First-principles data

compound  case  theory  remark  result
CN-covered Ni/Si-terminated NiSi(111)  1.16 nm² surface supercell  rev-vdW-DF2  not checked against measurements  Ē_f per adsorbate (θ = 0.9 nm⁻², zero of energy: CH4(g), NH3(g), H2(g)) 2.06 eV; Ē_f per adsorbate (θ = 3.5 nm⁻², zero of energy: CH4(g), NH3(g), H2(g)) 2.20 eV; Ē_f per adsorbate (θ = 5.2 nm⁻², zero of energy: CH4(g), NH3(g), H2(g)) 2.28 eV; Ē_f per adsorbate (θ = 6.0 nm⁻², zero of energy: CH4(g), NH3(g), H2(g)) 2.40 eV; Ē_f per adsorbate (θ = 6.9 nm⁻², zero of energy: CH4(g), NH3(g), H2(g)) 2.50 eV
an adlayer of atomic C on Ir(111)  1.03 nm² cell  r2SCAN+rVV10//rev-vdW-DF2  a forced packing, past saturation; lies above a mixture of thinner and denser layers in rev-vdW-DF2  integral formation energy per adsorbate at 13.6 nm⁻², CH4(g)/H2(g) references 3.06 eV
layer of SiF adsorbed on the silicon-terminated (210) face of HfSi (indexed with b < c < a)  1.07 nm² surface supercell  optB88-vdW//rev-vdW-DF2  not checked against measurements  Ē_f per adsorbate (θ = 3.7 nm⁻², zero of energy: HF(g), SiH4(g), H2(g)) -1.45 eV; Ē_f per adsorbate (θ = 7.5 nm⁻², zero of energy: HF(g), SiH4(g), H2(g)) -1.43 eV; Ē_f per adsorbate (θ = 9.4 nm⁻², zero of energy: HF(g), SiH4(g), H2(g)) -1.40 eV; Ē_f per adsorbate (θ = 11.2 nm⁻², zero of energy: HF(g), SiH4(g), H2(g)) -1.32 eV; Ē_f per adsorbate (θ = 12.2 nm⁻², zero of energy: HF(g), SiH4(g), H2(g)) -1.26 eV; Ē_f per adsorbate (θ = 13.1 nm⁻², zero of energy: HF(g), SiH4(g), H2(g)) -1.18 eV
OH-covered Al/Rh-terminated RhAl(110)  1.01 nm² surface supercell  optB88-vdW//rev-vdW-DF2  not checked against measurements; lies above a mixture of thinner and denser layers in rev-vdW-DF2  integral formation energy per adsorbate at 5.9 nm⁻², H2O(g)/H2(g) references -0.80 eV; integral formation energy per adsorbate at 7.9 nm⁻², H2O(g)/H2(g) references -0.80 eV